When Hf-site Ti in monoclinic HfO2 (charge -2, spin 1, about C1 symmetry, nucleus: Hf with 7 O at 2.04 to 2.28 Å, 3.38 Å from the atom with the most spin) is calculated with HSE06 (remark: hardly checked against measurements for such a metal; the isotropic part lacks core polarization), the isotropic ¹⁷⁷Hf hyperfine coupling a is 2.58 MHz and the axial ¹⁷⁷Hf hyperfine coupling b (A∥ = a + 2b) is -0.08 MHz.
When a vacancy of Hf in HfSiO4 in I41/amd (charge +1, spin 1/2, about C1 symmetry, nucleus: Hf with 8 O at 2.11 to 2.29 Å, 4.22 Å from the atom with the most spin) is calculated with PBEsol on HSE06 geometries (remark: the state is in doubt; the isotropic part lacks core polarization), the isotropic ¹⁷⁷Hf hyperfine coupling a is -1.66 MHz and the axial ¹⁷⁷Hf hyperfine coupling b (A∥ = a + 2b) is 0.20 MHz.
When Al on Hf's site in HfZrO4 in Pc (polar orthorhombic phase, Hf and Zr in alternate (001) planes, charge 0, spin 1/2, about C1 symmetry, nucleus: Hf with 7 O at 2.04 to 2.27 Å, 3.73 Å from the atom with the most spin) is calculated with DD-PBE0 on HSE06 geometries (remark: a lower, rearranged state exists; the isotropic part lacks core polarization), the isotropic ¹⁷⁷Hf hyperfine coupling a is -4.20 MHz and the axial ¹⁷⁷Hf hyperfine coupling b (A∥ = a + 2b) is 0.12 MHz.